DFT results

Q: What does crystal optics for second-harmonic generation (r2SCAN+rVV10's bands, shifted to HSE06's gap) give for Mg2AlSbTe2 (space group Imm2) (wavelength: 2090)?
A: The birefringence value (Δn) at λ = 2090 nm is 0.065 and the minimum phase-matchable second-harmonic wavelength λ_SH is 883 nm.